Q: What does r2SCAN+rVV10 give for the initially bare bixbyite Y$_2$O$_3$(111) surface at an adsorbed HF coverage of 6.2 nm⁻² (1.94 nm² surface cell) (remark: a rebuilt layer, which a real surface needn't reach; from a provisional projection)?
A: The mean ICOHP per H-O bond, added H with 1 O neighbors is -9.31 eV and the ICOBI bond index of the H–O bonds, averaged over added H with O coordination number 1 is 0.80.

Q: What does r2SCAN+rVV10//rev-vdW-DF2 give for the reaction RhO(cod)* → Rh(cod)* + O* on Rh(111) (cod: 1,5-cyclooctadiene) (remark: the same calculation in rev-vdW-DF2 missed its lab check; the slab's lower magnetic state isn't used)?
A: The activation energy (E$_a$) relative to the adsorbed reactant state is 0.11 eV.

Task: estimate the PBEsol result for Ti on an Al site at the Σ9 (221)[1$\bar{1}$0] symmetric tilt grain boundary of CsCl-structured NiAl (one impurity atom per 0.74 nm²) (remark: not checked against measurements).
Answer: E$_{seg}$,min (from a substitutional site in bulk NiAl, negative if bound) -0.46 eV

Q: What does r2SCAN give for a Zn atom (bonded to 4 O at 1.87 to 2.03 Å) in amorphous oxide with a metal composition of In:Ga:Zn = 2:2:1 (quenched, defect-free, sample ID 1) (remark: such values missed their lab check; a learned potential made the glass)?
A: The ⁶⁷Zn quadrupole coupling constant (C_Q) is -28.9 MHz and the quadrupolar asymmetry parameter η$_Q$ is 0.63.

Task: estimate the HSE06-D3(BJ)//r2SCAN+rVV10 result for the reaction H* + H* → H2(g) (recombinative desorption) at two bonded surface atoms (Al-H and N-H) on otherwise clean AlN(11$\bar{2}$0) surface (1.07 nm² surface cell) (remark: not checked against measurements).
Answer: net reaction energy to the desorbed, separated products 0.99 eV, pre-desorption reaction energy (to adsorbed products) 0.72 eV and desorption energy of the gaseous product 0.27 eV

Q: What does transition-state theory on ωB97M-V//r2SCAN+rVV10 give for 1,2-ethanedithiol adsorbed on amorphous SiO2 with 4.1 OH per nm² (1.45 nm² cell, gas at 10 Pa) (remark: not checked against measurements; one patch of a glass that a learned potential made; the slab has a lower form)?
A: The log10 of the equilibrium site occupancy (fraction of sites) by the intact molecule at 250 °C, neglecting reactions is -4.8.

Q: What does PBEsol on r2SCAN geometries give for Ni migration by the vacancy mechanism in MoSi2 (I4/mmm) (on Si's site, paired with a vacancy of Si) (remark: not checked against measurements; may not be converged with the cell's size)?
A: The E$_b$(solute–vacancy), with E$_b$ > 0 for attraction is -0.53 eV.

Task: estimate the HSE06 result for Li replacing Ge in alpha-GeSe (remark: not checked against measurements).
Answer: max. stable charge state q 0.00 e and lowest stable net charge -1 e

Task: estimate the BEEF-vdW on rescaled rev-vdW-DF2 geometries result for the Ru(10$\bar{1}$0) slab with a single S-for-Ru substitution at 3.0 Å depth (remark: the same calculation in rev-vdW-DF2 missed its lab check on pure metals).
Answer: ΔE for host + H$_2$S(g) → host with S replacing one Ru + H$_2$(g) + Ru(s) 2.00 eV and energy of the impurity at this site relative to the same kind of site 4.6 Å deep (negative means more stable here) -0.04 eV

Q: What does B3LYP-D4/C-PCM give for the sixth intermediate in the aqueous cleavage of the Si-N bond of Si(NH2)3-N(SiH3)2 (a cluster model of silicon nitride) by water (helped by HF) (3 further explicit waters, etchant at 1 mol/L, associative path; at this point: adduct)?
A: The Si-N bond distance (bond to the leaving group) is 2.024 Å.

Q: What does TASK give for In on As's site near the interface of Al2O3 on In-terminated InAs(001) (5.1 Å into the InAs from interface 1, the upper cation-terminated (001) face of InAs against Al2O3, at a site bonded to 4 In) (remark: one site in one model; shallow levels aren't counted; a stable charge may be missing)?
A: The stable charge state q for E$_F$ anywhere in the InAs band gap is -1 e.

Task: estimate the HSE06 result for a vacancy–N defect pair ($\mathrm{v_{O}}$–$\mathrm{N_{O}}$) in zircon-type HfSiO$_4$ (charge 0, spin 1/2, about Cs symmetry, nucleus: O with 1 Si at 1.63 Å and 2 Hf at 2.14 to 2.22 Å, 3.5 Å from the atom with the most spin, mean of 2 alike) (remark: this charge is never the stable one).
Answer: ¹⁷O A-tensor eigenvalue of smallest magnitude -4.65 MHz, ¹⁷O principal hyperfine coupling constant (middle by magnitude) -4.77 MHz, ¹⁷O A-tensor eigenvalue of largest magnitude -12.8 MHz and core-polarisation term of the isotropic ¹⁷O HFCC 1.92 MHz

Q: What does r2SCAN+rVV10 give for a free-standing (111) slab of monoclinic (P21/c) ZrO$_2$ with 5 cation layers (HF adsorbed on both faces, 4 per 49 Å² on each) (remark: not checked against measurements)?
A: The average bond length in cation layer 1 from the surface (averaged over both surfaces) is 2.115 Å, the average bond length in cation layer 2 from the surface (averaged over both surfaces) is 2.144 Å and the average bond length in cation layer 3 from the surface (averaged over both surfaces) is 2.144 Å.

Q: What does r2SCAN with HSE06 band edges give for the Pd interstitial in α-Si$_3$N$_4$ (P31c) (under the most favourable growth conditions for the dopant, Δμ_Pd = -0.28 eV relative to the elemental phase) (remark: a lower state may be missing; an unsure finite-size correction; not checked against measurements)?
A: The defect formation energy ΔH$_D$,q (q = -4, E$_F$ = E$_V$) is 25.80 eV.

Task: estimate the transition-state theory on ωB97M-V//PBE0-D3(BJ) result for the gas-phase reaction Hf(NMe2)3(NEt2) → Hf(NHEt)(NMe2)3 + C2H4 (remark: not checked against measurements).
Answer: log10 of the HPL rate constant k∞ in s⁻¹ at 200 °C -17.4, log10 of the HPL rate constant k∞ in s⁻¹ at 300 °C -12.0 and log10 of the HPL rate constant k∞ in s⁻¹ at 400 °C -8.2

Task: estimate the r2SCAN+rVV10 result for the etch step (*Si)3Si• + SF6(g) → (*Si)3SiF + SF5(g) (the dangling bond taking F from SF6) on Si(111):H (1 H per top Si) (1.15 nm² surface cell).
Answer: zero-point energy correction to the barrier relative to the adsorbed reactant -0.09 eV, ZPE(TS) − ZPE(separated reactants) -0.09 eV, ZPE correction to the reactant adsorption energy 0 eV and zero-point energy correction to the reaction energy from separated reactants to separated products -0.08 eV

Q: What does r2SCAN+rVV10 give for copper cluster (n = 5) on a bare alpha-phase MoO$_3$(010) substrate (lowest-energy flat-lying configuration) (remark: may include a change of the surface itself; the program warned about an electronic state)?
A: The shortest intracluster Cu–Cu distance is 2.30 Å, the distance to the nearest surface O atom is 1.84 Å, the total Bader charge of the cluster is 2.09 e, the Hirshfeld-partitioned net spin moment on the supported cluster is 0.9 μB and the energy to detach the cluster from the support with its shape held frozen (positive if bound) is 6.23 eV.

Q: What does r2SCAN give for S substituting for Si at the metastable form of the coincidence interface of C54 TiSi2(001) with N-terminated TiN(111) (substituting on the most open Si site, one solute atom per 1.38 nm², matched at 7:19 surface cells, rotated by 4.2°, TiN strained by -3.1% and -3.6%, with a the shortest axis and c the longest) (remark: not checked against measurements; an idealized interface, with no sites tried inside the TiN; the clean interface may be only metastable)?
A: The segregation energy relative to a substitutional site in bulk TiSi$_2$ (negative = favorable segregation) is -0.46 eV.

Task: estimate the r2SCAN-D4//ωB97X-D3(BJ) result for the ZnH + SiH$_3$ dissociation channel of the isolated ZnH(SiH$_3$) molecule (remark: not checked against measurements).
Answer: bond dissociation energy D_0 2.77 eV

Task: estimate the r2SCAN (VASP) result for gallium replacing indium at the intrinsic stacking fault on the (111) plane in InAs (F$\bar{4}$3m) (charge state 0) (remark: not checked against measurements; no larger than its uncertainty).
Answer: change in the fault energy per 1% of sites (of the In sites, estimated for a dilute random solution) 0.1 mJ/m²

Task: estimate the PBEsol result for off-center Hf on the Cu site in CuAl$_2$ (I4/mcm) (remark: not checked against measurements; a host atom left its site as it relaxed; may depend on the cell's size).
Answer: formation energy relative to the most stable Hf site in the extreme Cu-rich limit, where a native defect has zero formation energy 2.69 eV, formation energy relative to the most stable Hf site in the extreme Al-rich limit, where a native defect has zero formation energy 1.36 eV and defect formation energy relative to the lowest-energy Hf site, with chemical potentials halfway between their extremes 2.02 eV

Task: estimate the harmonic transition-state theory on RPBE//rev-vdW-DF2 result for the reaction cyclo[CH2CH2CHCHCH]* → CpH* + H* on Si-terminated Mo3Si(110).
Answer: decadic logarithm of the forward rate coefficient in s⁻¹ at 200 °C 2.7, decadic logarithm of the forward rate coefficient in s⁻¹ at 300 °C 4.3, decadic logarithm of the forward rate coefficient in s⁻¹ at 400 °C 5.5 and log10 of the site-normalized backward rate constant in s⁻¹ at unit coverages, 300 °C 9.5

Task: estimate the r2SCAN+rVV10 result for a surface Ru atom (bonded to 6 Al and 4 Ru, and to Cl and Mo of the adsorbate; 0.3 Å above the adsorbate-free surface's top heavy atom) beside reacted MoO2Cl2 (split into Cl2MoO (on Al and Ru) and O (on Al and Ru)) on bare RuAl(110) (coverage 1.00 per nm²) (remark: other products may be lower).
Answer: shortest Ru–Al bond length 2.57 Å, Ru-Al bond length (max) 2.81 Å, Ru-Ru bond length (min) 2.91 Å, longest Ru–Ru bond 3.17 Å, d(Ru–Cl_ads) 2.42 Å and d(Ru–Mo_ads) 2.75 Å

Q: What does rev-vdW-DF2 give for *CH$_2$C(O)CHCC → *CCCHCO + *CH$_2$ on the Si-terminated (111) facet of CoSi$_2$?
A: The C···C distance in the TS, breaking bond is 2.02 Å, the magnitude of the TS imaginary frequency with the slab atoms held fixed is 209 1/cm, the net charge on the adsorbate at the saddle point (Bader partitioning) is -3.10 e and the ZPE(TS) − ZPE(reactant state) is -0.11 eV.

Q: What does HISS give for As replacing Ga in wurtzite GaN (spin state with total moment 1 μB for defect charge +1 and 0 μB for defect charge 0) (remark: one charge is never the lowest (negative U); such barriers missed their lab check, and real ones can be far lower)?
A: The Marcus barrier for electron capture in charge state +1 is 0.00 eV and the nonradiative hole capture barrier in the Marcus approximation, charge state 0 before capture is 0.44 eV.

Task: estimate the ωB97M-V//ωB97X-D3(BJ) result for the addition MoO$_2$F$_2$(g) + CH$_3$OH(g) → MoO(CH$_3$O)(OH)F$_2$(g) (remark: not checked against measurements).
Answer: ΔH‡(298 K) relative to separated reactants on the singlet surface 45.6 kJ mol⁻¹

Task: estimate the rev-vdW-DF2//r2SCAN+rVV10 result for the reaction In* + 3 HCl(g) + 2 N2H4(g) → In vacancy holding 3 H + InCl3(N2H4)2(g) at a top In atom (originally bonded to 5 O) on bare bixbyite In2O3(111) (1.78 nm² cell) (remark: not checked against measurements).
Answer: ΔE$_{rxn}$ per atom removed (overall reaction) -3.48 eV

Q: What does ωB97M-V/SMD//B3LYP-D4 give for the third transition state in the aqueous cleavage of the Si-N bond of Si(NH2)3-NHBH2 (a cluster model of SiBN) by acid hydrolysis with H3O⁺ (3 further explicit waters, etchant at 1 mol/L, associative path; at this point: Si-O forms and 2 H transfers)?
A: The Si-N Wiberg bond order (bond to the leaving group) is 0.62, the net atomic charge of the silicon centre from intrinsic atomic orbitals is 1.72 e, the charge of the departing N atom in the intrinsic atomic orbital basis is -0.92 e and the forming-bond Si–O Wiberg index is 0.38.

Q: What does PBEsol give for polar orthorhombic (Pca21) HfO2 with Ba on 3.12% of the cation sites and compensating vacancies on 1.56% of the O sites ((111) film at 0% biaxial strain, one quasi-random Hf31BaO63 cell, uniform polarization reversal with oxygen crossing the cation planes, through Pbcm) (remark: not checked against measurements)?
A: The ferroelectric switching barrier is 157.9 meV per formula unit, the ΔE between final and initial polarization states, E$_{final}$ − E$_{initial}$, with dopants kept on their original sites is -0.1 meV per formula unit and the spontaneous polarisation along c, taken as half the switched charge is 64.9 μC cm⁻².

Task: estimate the HSE06 ΔSCF on r2SCAN geometries result for an O atom (of a hydroxyl; neighbours In at 2.09 Å (which has 5 O), In at 2.14 Å (6 O), In at 2.52 Å (7 O); H at 0.996 Å; 1.0 Å from the defect) at interstitial H (charge +1; as a hydroxyl; nearest metals Zn at 2.5 Å, In at 2.6 Å, In at 2.6 Å, In at 2.7 Å and Ga at 2.9 Å) in low-density amorphous structure of InGaZnO$_4$ at 5.53 grams per cubic centimetre (remark: a learned potential made the glass; without the cell's charged background, about 0.2 eV higher per unit of positive charge).
Answer: ΔBE(O 1s) relative to the O mean in the defect-free film 1.00 eV

Task: estimate the HSE06 on r2SCAN+rVV10 geometries result for an unsupported 6-cation-layer HfO$_2$ (110) slab cleaved from the tetragonal P42/nmc phase (Miller indices referred to a 3.6 × 3.6 × 5.2 Å cell, 1 HF adsorbed per 26 Å² surface cell on each side) (remark: not checked against measurements; it may have no barrier to the lower form; the bare film was held to its symmetry; only metastable).
Answer: adsorption energy per HF relative to the bare film (negative if favorable) -2.207 eV

Q: What does PBEsol give for the band of the bend of SiH bonded to two Ge and Si (mixed with the bend of SiH bonded to three Ge; 5 modes per cell) on Si0.5Ge0.5(100)-(2×1), with one H on each dimer atom (1.2 nm² cell) (remark: not checked against measurements; one random arrangement of the alloy)?
A: The IR band intensity per simulation cell (electric field along the surface normal) is 0.4 km/mol.